Calculated properties

[r2SCAN meta-GGA] W₆IrCo (Pm3̄, No. 200): N(E) within ~0.4 eV of EF = 0.889 states/eV per atom, electron spin polarization in an energy window around EF = -5.22 %, maximum local spin moment = 1.737 μ_B
[r2SCAN+SOC] TaRh₂ (P6₃/mmc, No. 194), neutral V_Rh center (14-fold site), 36-atom cell, Rh-rich (remark: doubtful: it includes the strain energy of another functional's geometry): E_form = 2.20 eV
[DFT (PBEsol)] K₃Ta₂NbO₉ (Cmmm, No. 65), neutral V_O center (site 2 of 4), 30-atom cell (remark: doubtful: the moment doesn't fit the electron count, so bands are partly filled on this k-mesh): calculated largest energy gap near the Fermi level = 1.795 eV, calculated energy gap between occupied and unoccupied states = 0.000 eV
[DFT (PBEsol)] Sr₂MgRhO₆ (I4/m, No. 87) (remark: not the ground state; doubtful): C44 = 3.83 GPa, Poisson's ratio (Voigt–Reuss–Hill average) = 0.407
[HISS] (010)-oriented LaYO₄ surface (Cm, No. 8), 5.9 Å film: conduction band minimum below the vacuum level = 0.85 eV
[r2SCAN meta-GGA] Pb5CdSe3Te3 (Pmm2): cell parameter a = 4.439 Å, cell parameter along the b axis = 6.294 Å, c-axis length = 13.42 Å
[DFT (PBEsol)] (001)-oriented CoCu₃Sn₆ surface (P2₁/c, No. 14), 4.6 Å film: N(E) within ~0.2 eV of EF = 0.650 states/eV per atom
[DFT (PBEsol)] Li4Si2SeS5 (Cm): formation energy = -1.04 eV/atom
[HSE06 hybrid DFT] (110)-oriented Bi₂OSF₂ surface (Pmc2₁, No. 26), 3.4 Å film: calculated lowest direct bandgap = 2.920 eV
[DFT (PBEsol)] (100)-oriented La₂Ni₂Sn surface (P4/mbm, No. 127), 7.5 Å film (remark: doubtful): N(E) within ~0.2 eV of EF = 0.743 states/eV per atom
[DFT (PBEsol)] (001)-oriented MgHgO₂ surface (C2/c, No. 15), 8.0 Å film: conduction band minimum below the vacuum level = 3.58 eV
[SCAN+rVV10] V₂GaC MAX phase, As_Ga center, 1 in 8: N(E) within ~0.4 eV of EF = 0.586 states/eV per atom
[DFT-LDA] (101̄0)-oriented Sc₃ZnGa₃Ge₂ surface (P6̄2m, No. 189), 17.6 Å film: N(E) within ~0.2 eV of EF = 0.468 states/eV per atom
[MACE-MPA-0 (machine-learned potential)] CuAsO₄ (I4̄, No. 82), neutral Cu_As center, 24-atom cell, from the pure elements: E_form = 5.12 eV
[HSE06 hybrid DFT] InGa₃P₂Sb₂ (C2, No. 5): harmonic average of the effective mass of holes over crystal directions = 0.155 m_e
[r2SCAN meta-GGA] BeCd₄SSe₄ (R3m, No. 160): harmonic average of the effective mass of holes over crystal directions = 0.335 m_e
[HSE06 hybrid DFT] Ba2YPd3Sb4 (C222): N(E) within ~0.4 eV of EF = 0.312 states/eV per atom
[r2SCAN meta-GGA] Sc₃IrGa₅ (P6̄2m, No. 189): cell parameter a = 6.635 Å, c-axis length = 4.098 Å, ρ_calc = 7.181 g/cc, average distance from each atom to its closest neighbor = 2.635 Å, minimum interatomic distance = 2.566 Å
[MS0] InGaAl₃Sb₅ (P1, No. 1), Zn_Al center (site 3 of 3), 1 in 9 (remark: doubtful: it includes the strain energy of another functional's geometry): ΔE_sub = 0.76 eV
[DFT (PBEsol)] (112̄0)-oriented BaHfAu₂Ga₂ surface (P6̄m2, No. 187), 6.7 Å film: calculated electronic band gap = 0.00 eV
[LAK] Sr₂Pt₃GaSi₄ (C222, No. 21): N(E) within ~0.4 eV of EF = 0.341 states/eV per atom
[MS-PBEl] 2H-BaNiO₃, Si_O center, 1 in 18: calculated largest energy gap near the Fermi level = 0.587 eV, calculated energy gap between occupied and unoccupied states = 0.436 eV
[r2SCAN-L] HfCuAl₅ (P4/mmm, No. 123): N(E) within ~0.4 eV of EF = 0.416 states/eV per atom
[HSE06 hybrid DFT] MgSbSe₂Br, thin (110)-oriented layer, about 11 Å thick (on the ordered crystal's own axes), with Cl for the outermost Br: valence band maximum below the vacuum level = 6.19 eV